Simulation summary

| Crystal | Space group | Theory | V/N [Å³/atom] |
|---|---|---|---|
| BiRhO4 | I41md | r²SCAN | 12.3 |
| Ca6NiZn3 | Immm | r²SCAN | 27.5 |